Calculated properties

cobalt antimony sulfide (Pbca) was studied in r²SCAN, where its C11 equals 274 GPa, its C12 equals 49.3 GPa, its C13 equals 48.3 GPa, its C22 equals 225 GPa, its C23 equals 49.9 GPa and its C33 equals 257 GPa. BaGeP2 (C2/c) was studied in r2SCAN+rVV10, where its C46 equals 0.5 GPa. Within r²SCAN, CaMg2Al2N4 (Cm) is found to have a C46 of 6.5 GPa. Within r²SCAN, Ta3S5 (P1) is found to have a C44 of 74.5 GPa, a C55 of 68.2 GPa, a C66 of 72.0 GPa, a C14 of -0.3 GPa, a C15 of 17.5 GPa and a C16 of -12.9 GPa. Within r2SCAN+rVV10, Ba2Sn3S8 (C2/m) is found to have a C46 of -0.9 GPa. TaNb6W (P4/mmm) was studied in r²SCAN, where its C11 equals 236 GPa, its C12 equals 191 GPa, its C13 equals 150 GPa, its C33 equals 274 GPa, its C44 equals 21.4 GPa and its C66 equals 62.0 GPa. Within r²SCAN, Nb2Fe3Ru (P63/mmc) is found to have a C11 of 277 GPa, a C12 of 153 GPa, a C13 of 123 GPa, a C33 of 341 GPa and a C44 of 62.6 GPa. Within r²SCAN, MnIrPd6 (Fm-3m) is found to have a C11 of 246 GPa, a C12 of 171 GPa and a C44 of 107 GPa. Within r²SCAN, K2CdCr2O8·2H2O (P-1) is found to have a C24 of 10.6 GPa, a C25 of 1.4 GPa, a C26 of 9.2 GPa, a C34 of 4.9 GPa, a C35 of -5.2 GPa and a C36 of -0.2 GPa. Sc4HfNi5 (P4/mmm) was studied in r²SCAN, where its C11 equals 194 GPa, its C12 equals 89.6 GPa, its C13 equals 87.4 GPa, its C33 equals 188 GPa, its C44 equals 50.0 GPa and its C66 equals 52.4 GPa. AgScP2O7 (C2) was studied in r²SCAN, where its C44 equals 69.3 GPa, its C55 equals 75.4 GPa, its C66 equals 29.5 GPa, its C15 equals -18.9 GPa, its C25 equals 28.4 GPa and its C35 equals 16.0 GPa. C12H19NNiSi (P-1) was studied in r2SCAN+rVV10, where its C45 equals 1.1 GPa, its C46 equals 1.2 GPa and its C56 equals -1.3 GPa. Within r²SCAN, potassium hypophosphite (C2/c) is found to have a C46 of -0.9 GPa. Within r²SCAN, Sr2RhSi3 (Fmmm) is found to have a C11 of 150 GPa, a C12 of 25.9 GPa, a C13 of 66.5 GPa, a C22 of 102 GPa, a C23 of 24.9 GPa and a C33 of 155 GPa. C2H8Br3CdN (P21/c) was studied in r2SCAN+rVV10, where its C44 equals 8.4 GPa, its C55 equals 6.0 GPa, its C66 equals 5.9 GPa, its C15 equals 1.5 GPa, its C25 equals 0.4 GPa and its C35 equals -4.6 GPa. Within r²SCAN, YNiAl2 (Cmcm) is found to have a C11 of 187 GPa, a C12 of 59.3 GPa, a C13 of 83.6 GPa, a C22 of 144 GPa, a C23 of 48.6 GPa and a C33 of 174 GPa. bismuth oxide fluoride (Pnma) was studied in r2SCAN+rVV10, where its C11 equals 109 GPa, its C12 equals 66.3 GPa, its C13 equals 46.3 GPa, its C22 equals 160 GPa, its C23 equals 53.0 GPa and its C33 equals 128 GPa. Within r2SCAN+rVV10, SrAu2GeSe2S2 (C2) is found to have a C44 of 1.2 GPa, a C55 of 13.1 GPa, a C66 of 10.3 GPa, a C15 of -11.8 GPa, a C25 of 2.4 GPa and a C35 of -12.5 GPa. Within r²SCAN, CaRu2GaC (Cmcm) is found to have a C44 of 46.8 GPa, a C55 of 63.6 GPa and a C66 of 48.1 GPa. Sr2PdCu4Ge3 (P-4m2) was studied in r²SCAN, where its C11 equals 136 GPa, its C12 equals 42.9 GPa, its C13 equals 69.8 GPa, its C33 equals 128 GPa, its C44 equals 38.5 GPa and its C66 equals 26.0 GPa. Within r²SCAN, Ti5TaN6 (C2/m) is found to have a C46 of 40.8 GPa. MnRh2Pt (P4/mmm) was studied in r²SCAN, where its C11 equals 331 GPa, its C12 equals 156 GPa, its C13 equals 177 GPa, its C33 equals 314 GPa, its C44 equals 155 GPa and its C66 equals 135 GPa. Within r²SCAN, SrGe2 (R-3m) is found to have a C11 of 101 GPa, a C12 of 27.2 GPa, a C13 of 28.6 GPa, a C33 of 93.1 GPa, a C44 of 41.0 GPa and a C14 of 12.8 GPa. Within r²SCAN, Ta3InC (Cmcm) is found to have a C11 of 346 GPa, a C12 of 125 GPa, a C13 of 183 GPa, a C22 of 310 GPa, a C23 of 124 GPa and a C33 of 248 GPa. K2CdPt2O6 (C2/m) was studied in r²SCAN, where its C46 equals 12.4 GPa. Y3ReO7 (C2221) was studied in r²SCAN, where its C11 equals 193 GPa, its C12 equals 84.6 GPa, its C13 equals 106 GPa, its C22 equals 302 GPa, its C23 equals 122 GPa and its C33 equals 309 GPa. potassium pentazolate (Pnma) was studied in r²SCAN, where its C11 equals 19.9 GPa, its C12 equals 12.3 GPa, its C13 equals 14.5 GPa, its C22 equals 46.6 GPa, its C23 equals 8.8 GPa and its C33 equals 32.5 GPa. Within r²SCAN, Sc2Ti2O7 (C2/m) is found to have a C46 of 11.2 GPa. La2RuPd (Amm2) was studied in r²SCAN, where its C44 equals 22.2 GPa, its C55 equals 35.7 GPa and its C66 equals 20.4 GPa. Within r2SCAN+U, Ba4Co3NbO12 (P1) is found to have a C11 of 241 GPa, a C12 of 78.2 GPa, a C13 of 68.6 GPa, a C22 of 238 GPa, a C23 of 68.6 GPa and a C33 of 282 GPa. Within r²SCAN, Sr2Ni5Zn5 (Pmmm) is found to have a C44 of 41.0 GPa, a C55 of 45.0 GPa and a C66 of 60.0 GPa. Within r2SCAN+rVV10, Pb2CdO2Cl2 (C2/m) is found to have a C44 of 20.8 GPa, a C55 of 7.7 GPa, a C66 of 20.6 GPa, a C15 of -2.6 GPa, a C25 of -4.6 GPa and a C35 of -5.9 GPa.